In4NP2Sb (space group P-4m2) was studied in PW91 (remark: doubtful), where its N(E) within ~0.2 eV of E_F equals 0.081 states/eV per atom.
MoSe2Te2Ti (space group P-6m2, hexagonal) (+1.6% biaxial strain in the (0001) plane) was studied in LDA, where its N(E) within ~0.2 eV of E_F equals 0.434 states/eV per atom.
Within PBEsol, β-Sn (space group I41/amd) is found to have a N(E) within ~0.2 eV of E_F of 0.467 states/eV per atom and a mean Fermi speed of 12.91 10⁵ m/s.
Within PBE, TiMo2 intermetallic (space group P-3m1, trigonal) is found to have a N(E) within ~0.2 eV of E_F of 1.084 states/eV per atom.
beryllium tantalum vanadium phosphide (Be2TaVP2) (space group P-6m2, hexagonal) was studied in PBEsol, where its N(E) within ~0.2 eV of E_F equals 0.802 states/eV per atom, its spin polarization P close to the Fermi level equals 25.81 % and its largest local spin magnetic moment μ_spin equals 0.694 μ_B.
lanthanum aluminum boride (La3AlB) (space group Pm-3m, cubic) was studied in PBE, where its N(E) within ~0.2 eV of E_F equals 1.039 states/eV per atom.
ordered Zr0.5Ti0.5S0.5Se1.5 (space group P3m1, trigonal) (at 3 GPa) was studied in rev-vdW-DF2, where its N(E) within ~0.2 eV of E_F equals 0.234 states/eV per atom.
Within PBEsol, hcp germanium (space group P6_3/mmc, hexagonal) is found to have a N(E) within ~0.2 eV of E_F of 0.420 states/eV per atom.
CHf4N (space group I-4m2, tetragonal) (-2.25% biaxial strain in the (001) plane) was studied in PBEsol, where its N(E) within ~0.2 eV of E_F equals 0.366 states/eV per atom and its mean in-plane stress σ_∥ (positive = tensile) equals -11.02 GPa.
HfRuSi (space group F-43m) (on the lattice of HfCoSi) was studied in r²SCAN, where its N(E) within ~0.2 eV of E_F equals 1.094 states/eV per atom and its mean Fermi speed equals 3.515 10⁵ m/s.
ordered Si0.5Sn0.5 (space group Pm-3m, cubic) was studied in PBE (remark: doubtful), where its N(E) within ~0.2 eV of E_F equals 0.551 states/eV per atom.
Within PBE+D3(BJ)-ATM, ZrSiO4 (space group P4/mmm) (remark: doubtful) is found to have a N(E) within ~0.2 eV of E_F of 0.027 states/eV per atom.
Within r²SCAN, AuCu3-type ScIn3 (space group Pm-3m) is found to have a N(E) within ~0.2 eV of E_F of 0.459 states/eV per atom, a mean Fermi speed of 6.658 10⁵ m/s, a Hill shear modulus of 24.74 GPa, an E_VRH of 65.80 GPa, an elastic modulus C11 of 101.7 GPa and an elastic modulus C12 of 45.89 GPa.
FePtNi6 intermetallic (space group P4/mmm, tetragonal) (+1.12% shear strain between [100] and [001]) was studied in PBE, where its N(E) within ~0.2 eV of E_F equals 1.185 states/eV per atom, its spin polarization P close to the Fermi level equals -65.43 % and its largest local spin magnetic moment μ_spin equals 2.899 μ_B.
Within PBE+D3, Ag5CuSn2 intermetallic (space group Pm, monoclinic) is found to have a N(E) within ~0.2 eV of E_F of 0.263 states/eV per atom.
Within LDA, CuCoS2 (space group R-3m) is found to have a N(E) within ~0.2 eV of E_F of 0.627 states/eV per atom and a mean Fermi speed of 2.786 10⁵ m/s.